Formula	Case	Theory	Remark	Result
Sn_Al at the Σ5 (310)[001] STGB of CsCl-type RuAl	one solute per 0.84 nm² of boundary area	PBEsol	not checked against measurements	E_seg,min (from a substitutional site in bulk RuAl, negative if bound) -0.14 eV
sulfur on Ru sites in the RuAl(110) / Si-terminated 3C-SiC(111) coincidence interface	substituting for Ru 0.7 Å from the interface plane, one solute atom per 1.64 nm², matched at 13:20 surface cells, rotated by 16.1°, SiC strained by 0.8% and -1.3%	r²SCAN	not checked against measurements; an idealized interface, with no sites tried inside the SiC; the host has moments that may be an artifact	solute binding energy relative to a substitutional site in bulk RuAl, negative if bound -1.31 eV
Cl on the Al site at the coincidence interface between RuAl(110) and Ti-terminated TiN(111)	1.64 nm² of interface per solute atom, surface cell ratio 13:21, relative rotation 11.3°, residual TiN strain 1.7% / -1.2%	PBEsol	not checked against measurements; an idealized interface, with no sites tried inside the TiN	E_seg,min (from a substitutional site in bulk RuAl, negative if bound) -1.46 eV
P substituting for Ru at the coincidence interface of RuAl(110) with Ta-terminated WC-type TaN(0001)	one solute atom per 1.51 nm², matched at 6:10 surface cells, rotated by 24.7°, TaN strained by 1.6% and -0.5%	RPBE	not checked against measurements; an idealized interface, with no sites tried inside the TaN; a lower, rearranged form isn't counted	E_seg,min (from a substitutional site in bulk RuAl, negative if bound) -1.02 eV
Cl substituting for Ru at the metastable form of the coincidence interface of RuAl(110) with O-terminated α-quartz SiO2(0001)	substituting on the most open Ru site, one solute atom per 1.26 nm², matched at 10:6 surface cells, rotated by 0°, SiO₂ strained by 1.1% and -1%	r²SCAN	not checked against measurements; an idealized interface, with no sites tried inside the SiO2; the partner has distorted; the clean interface may be only metastable; a lower, rearranged form isn't counted; the host has moments that may be an artifact; the interface was relaxed in a higher electronic state; the solute relaxes over 1 Å off that site	solute binding energy relative to a substitutional site in bulk RuAl, negative if bound -4.61 eV
Cl in place of an interfacial Al atom in the RuAl(110)/Ti(0001) coincidence cell	occupying the Al lattice site 0.6 Å from the boundary plane, 1.26 nm² of interface per impurity atom, 10:18 surface cell coincidence, in-plane misorientation 5.3°, Ti slab strained by -2.2% and -4.2%	r²SCAN	not checked against measurements; an idealized interface, with no sites tried inside the Ti	solute binding energy relative to a substitutional site in bulk RuAl, negative if bound -1.18 eV